formula & symmetry & case & theory & remark & result \\
\hline
ZrAl3 & I4/mmm & D023 structure, in shear on (010) along [100], other stresses relaxed & r2SCAN meta-GGA & - & strain normal to the shear plane at 21% shear strain 5.1 %; strain normal to the shear plane at 24.5% shear strain 7.0 %; strain normal to the shear plane at 28% shear strain 9.0 %; strain normal to the shear plane at 29.8% shear strain 10.0 %; strain normal to the shear plane at 31.5% shear strain 11.1 % \\
Cu$_3$Sn & Pmmn & D0ₐ-type (b < c < a), shear on the (001) plane in the [010] direction, all other stresses relaxed to zero & r2SCAN meta-GGA & - & strain normal to the shear plane at 1.4% shear strain 0.0 %; strain normal to the shear plane at 3.5% shear strain -0.1 %; strain normal to the shear plane at 7% shear strain -0.2 %; strain normal to the shear plane at 10.5% shear strain -0.3 %; strain normal to the shear plane at 12.2% shear strain -0.5 %; strain normal to the shear plane at 12.8% shear strain -0.7 % \\
CoAl & Pm$\bar{3}$m & sheared along [11$\bar{1}$] on (123), cell otherwise free to relax & r2SCAN meta-GGA & run without spin, though a magnetic state lies lower at the highest stress & strain normal to the shear plane at 21% shear strain 2.3 %; strain normal to the shear plane at 24.5% shear strain 3.1 %; strain normal to the shear plane at 26.2% shear strain 3.6 %; strain normal to the shear plane at 28% shear strain 4.0 % \\